First-principles data

Compound	System	Functional	Remark	(+1/0) charge transition level above the VBM of amorphous Si3N4 [eV]	Thermodynamic transition level (+1/0), energy below the conduction band minimum of amorphous Si3N4 [eV]	(+1/0) charge transition level above the VBM of amorphous SiO2 [eV]	Thermodynamic transition level (+1/0), energy below the conduction band minimum of amorphous SiO2 [eV]
interstitial N near the interface of SiO2 on Si3N4	1.3 Å into the amorphous Si3N4 from interface 1, bonded to 1 N + 1 Si at charge +1, bonded to 1 N + 2 Si at charge -1	DFT-HSE06	one site in one model; the glass itself may hold the carrier; this method missed its lab check	0.70	3.74	3.12	4.35